Simulation summary

| crystal | symmetry | theory | result |
|---|---|---|---|
| Cu3Cr8SnS16 | R3m | r²SCAN | absolute local spin moment on Cu including SOC 0.12 Bohr magnetons; absolute local spin moment on Cr including SOC 2.73 Bohr magnetons; net spin magnetic moment including spin–orbit interaction 22.94 μB per formula unit |
| Mn₂PdAu₉ | P4/mmm | r²SCAN | absolute local spin moment on Mn including SOC 4.36 Bohr magnetons |
| TiWCo6 | Cmmm | r²SCAN | absolute local spin moment on Ti including SOC 0.50 Bohr magnetons; absolute local spin moment on W including SOC 0.30 Bohr magnetons; net spin magnetic moment including spin–orbit interaction 3.74 μB per formula unit |
| Ba₂RhHfO₆ | Fm-3m | r²SCAN | absolute local spin moment on Rh including SOC 0.48 Bohr magnetons; net spin magnetic moment including spin–orbit interaction 0.98 μB per formula unit |
| CsCdUBr₆ | P312 | r2SCAN+U | absolute local spin moment on U including SOC 2.68 Bohr magnetons; net spin magnetic moment including spin–orbit interaction 2.90 μB per formula unit |
| K₄Pu₃HfTe₈ | R-3m | r2SCAN+rVV10 | absolute local spin moment on Pu including SOC 4.94 Bohr magnetons; net spin magnetic moment including spin–orbit interaction 15.56 μB per formula unit |
| HfCoBN | P4/nmm | r²SCAN | absolute local spin moment on Co including SOC 0.24 Bohr magnetons |
| Cs₄Pb₃PuBr₁₂ | C2/m | r2SCAN+U | absolute local spin moment on Pu including SOC 5.10 Bohr magnetons; net spin magnetic moment including spin–orbit interaction 5.40 μB per formula unit |
| Cs2Sr2NpO6 | C2/m | r2SCAN+U | absolute local spin moment on Np including SOC 0.99 Bohr magnetons; net spin magnetic moment including spin–orbit interaction 0.94 μB per formula unit |
| InTiI₄ | C2/m | r2SCAN+U+rVV10 | absolute local spin moment on Ti including SOC 1.01 Bohr magnetons |
| Co2TaGa | P63/mmc | r²SCAN | absolute local spin moment on Co including SOC 1.21 Bohr magnetons |
| La2NiPt6B | R-3m | r²SCAN | absolute local spin moment on Ni including SOC 0.88 Bohr magnetons |
| Ti₂Co₂IrPtZn₂ | P-4m2 | r²SCAN | absolute local spin moment on Co including SOC 1.41 Bohr magnetons |
| PuGeI₆ | C2/m | r2SCAN+rVV10 | absolute local spin moment on Pu including SOC 4.16 Bohr magnetons |
| TaMnNi₄ | F-43m | r²SCAN | absolute local spin moment on Ta including SOC 0.22 Bohr magnetons; absolute local spin moment on Mn including SOC 3.74 Bohr magnetons; absolute local spin moment on Ni including SOC 0.34 Bohr magnetons; net spin magnetic moment including spin–orbit interaction 4.49 μB per formula unit |
| SrIn₂UBr₈ | P-1 | r2SCAN+U | absolute local spin moment on U including SOC 1.85 Bohr magnetons; net spin magnetic moment including spin–orbit interaction 1.90 μB per formula unit |